Simulation summary

Formula & Symmetry & Case & Method & Calculated energy gap [eV] & measured \\
\hline
zincblende BAs & - & (110)-plane biaxial strain: -1% & GLLB-SC & 1.6 & unstrained BAs (zincblende, F-43m): band gap 1.82 eV \\
rhombohedral Ga$_5$PAs$_3$Sb & R3m & uniaxially strained by +0.75% along [11$\bar{2}$0] & LDA & 0.0 & - \\
MgLiTe2 & Amm2 & - & HSE06 & 0.0 & - \\
rhombohedral CdSe & R3m & - & PBEsol & 0.5 & CdSe (phase not stated): band gap 1.67 eV (300 K, direct; zincblende and wurtzite not distinguished) \\